DFT-r2SCAN run on LaAuO2 (space group Immm) finished: distance to the next valence band = 0.63 eV
DFT-r2SCAN run on Na7Ga2P5 (space group P2_1/m) finished: field gradient Vzz (Ga) = 1.58 ×10²¹ V/m², field gradient's asymmetry (Ga) = 0.77, quadrupole coupling size (Ga) = 6.52 MHz, highest NQR line (Ga) = 3.57 MHz
DFT-r2SCAN run on ZrRhGe2 (space group Pbam) finished: states at the Fermi level per eV per atom of its element (Zr 4d) = 0.95, states at the Fermi level per eV per atom of its element (Rh 4d) = 0.73, states at the Fermi level per eV per atom of its element (Ge 4s) = 0.049, states at the Fermi level per eV per atom of its element (Ge 4p) = 0.26
DFT-r2SCAN run on BaNi2Al3 (space group Cmcm) finished: mean interband ε2 from 800 to 2500 nm = 38
DFT-r2SCAN run on Zr2MnRu (space group Fm-3m) finished: plasma frequency = 5.56 eV, rms Fermi velocity = 4.81 ×10⁵ m/s, resistivity times mean free path = 8.16 ×10⁻¹⁶ Ω m², spin polarisation of current = 0.0 %
DFT-r2SCAN run on In2Sn4Bi (space group Cmmm) finished: volume = 28.5 Å³ per atom
DFT-r2SCAN run on Hf2Zr8MnSb5 (space group I422) finished: computed band gap with spin-orbit coupling = 0.00 eV
DFT-r2SCAN run on Sc2GaAl2 (space group P4/mbm) finished: formation energy = -0.48 eV per atom
DFT-r2SCAN run on Y6RhS4 (space group Cmcm) finished: electrons per atom (filled shells, Y 4d) = 2.1, band centre from the Fermi level (filled shells, Y 4d) = -3.04 eV, electrons per atom (filled shells, Rh 4d) = 8.4, band centre from the Fermi level (filled shells, Rh 4d) = -2.36 eV, electrons per atom (filled shells, S 3p) = 4.6, band centre from the Fermi level (filled shells, S 3p) = -5.34 eV
r2SCAN+rVV10 run on Cu2CdI2Br2 (space group P2) finished: electrons per atom (filled shells, Br 4p) = 5.6, band centre from the valence band top (filled shells, Br 4p) = -3.87 eV
DFT-r2SCAN run on double perovskite Ca2GaTaO6 finished: electron effective mass = 1.50 electron masses
r2SCAN+U shifted to the HSE06 gap run on Rb3BaNi2F9 (space group P-3m1) finished: refractive index at 589 nm (across c) = 1.51, refractive index at 589 nm (along c) = 1.52
r2SCAN+U run on Cu3Co(OH)6Cl2 (space group C2/m) finished: magnetic moment = 0.00 μB per atom
DFT-r2SCAN run on Na2BaThF8 (space group C2) finished: mean Bader charge (Na) = 0.91 e, mean Bader charge (Ba) = 1.73 e, mean Bader charge (Th) = 3.02 e, mean Bader charge (F) = -0.82 e
DFT-r2SCAN run on Y2IrPd3Ga4 (space group P-4m2) finished: resistivity times mean free path along worst axis = 18.7 ×10⁻¹⁶ Ω m²
DFT-r2SCAN run on Sc2TiNbGe2 (space group P-4m2) finished: elastic constant (C11) = 146 GPa, elastic constant (C12) = 113 GPa, elastic constant (C13) = 69.1 GPa, elastic constant (C33) = 223 GPa, elastic constant (C44) = 68.2 GPa, elastic constant (C66) = 95.8 GPa